DFT results

DFT-r2SCAN predicts that Y<sub>2</sub>TiPd<sub>3</sub>Ga<sub>4</sub> (P-4m2, #115) has a ΔH<sub>f</sub> of -0.74 eV/atom. DFT-r2SCAN gives SrYF<sub>5</sub> (P4/mmm, #123) a ΔH<sub>f</sub> of -4.34 eV/atom. DFT-r2SCAN gives Ti<sub>2</sub>BC (Cmcm, #63) a ΔH<sub>f</sub> of -0.95 eV/atom. r2SCAN+U predicts that ThPaV<sub>2</sub>O<sub>8</sub> (I-4, #82) has a ΔH<sub>f</sub> of -3.31 eV/atom. DFT-r2SCAN predicts that EuAg<sub>3</sub>P<sub>2</sub>S<sub>8</sub> (C2/c, #15) has a ΔH<sub>f</sub> of -0.61 eV/atom. r2SCAN+rVV10 gives Tl<sub>3</sub>CeBr<sub>2</sub>Cl<sub>6</sub> (P2/m, #10) a ΔH<sub>f</sub> of -1.50 eV/atom. r2SCAN+rVV10 predicts that Ba<sub>3</sub>OTe<sub>2</sub> (Pnma, #62) has a ΔH<sub>f</sub> of -2.34 eV/atom. DFT-r2SCAN predicts that Sr<sub>6</sub>Au<sub>5</sub>Sb (Immm, #71) has a ΔH<sub>f</sub> of -0.84 eV/atom. r2SCAN+rVV10 gives KTlBa<sub>2</sub>I<sub>6</sub> (R3, #146) a ΔH<sub>f</sub> of -1.66 eV/atom. DFT-r2SCAN gives Nb<sub>2</sub>Ni<sub>2</sub>Ir (P4/mbm, #127) a ΔH<sub>f</sub> of -0.39 eV/atom. DFT-r2SCAN gives Fe<sub>6</sub>Al<sub>2</sub>B (Fm-3m, #225) a ΔH<sub>f</sub> of -0.08 eV/atom. r2SCAN+rVV10 gives CrGeS<sub>3</sub> (P2<sub>1</sub>/m, #11) a ΔH<sub>f</sub> of -0.66 eV/atom. r2SCAN+U gives Ba<sub>2</sub>CuZnMn<sub>2</sub>F<sub>14</sub> (C2/c, #15) a ΔH<sub>f</sub> of -3.07 eV/atom. DFT-r2SCAN gives Ca<sub>2</sub>PtAg (Fm-3m, #225) a ΔH<sub>f</sub> of -0.64 eV/atom. r2SCAN+rVV10 gives ordered Rb<sub>0.2</sub>K<sub>0.8</sub>Br (Immm, #71) a ΔH<sub>f</sub> of -1.98 eV/atom. r2SCAN+U gives Ag<sub>2</sub>PbNpI<sub>8</sub> (P-1, #2) a ΔH<sub>f</sub> of -0.75 eV/atom. DFT-r2SCAN predicts that Ti<sub>6</sub>NiGe<sub>2</sub> (P-62m, #189) has a ΔH<sub>f</sub> of -0.54 eV/atom. r2SCAN+rVV10 predicts that Cs<sub>8</sub>Au<sub>3</sub>Br<sub>4</sub>Cl (R-3m, #166) has a ΔH<sub>f</sub> of -1.37 eV/atom. DFT-r2SCAN predicts that cubic Zn3KCs4F12 (Im-3m) has a ΔH<sub>f</sub> of -2.71 eV/atom. DFT-r2SCAN gives Y<sub>3</sub>Ag<sub>3</sub>Zn<sub>8</sub> (Immm, #71) a ΔH<sub>f</sub> of -0.34 eV/atom. DFT-r2SCAN predicts that LaAuZn<sub>3</sub> (I4mm, #107) has a ΔH<sub>f</sub> of -0.50 eV/atom. r2SCAN+U predicts that KNi<sub>3</sub>(PO<sub>4</sub>)(P<sub>2</sub>O<sub>7</sub>) (P2<sub>1</sub>/c, #14) has a ΔH<sub>f</sub> of -2.17 eV/atom. DFT-r2SCAN predicts that HfFeRhIn (F-43m, #216) has a ΔH<sub>f</sub> of -0.42 eV/atom. r2SCAN+U gives La2NiSnO6 (R-3) a ΔH<sub>f</sub> of -2.77 eV/atom.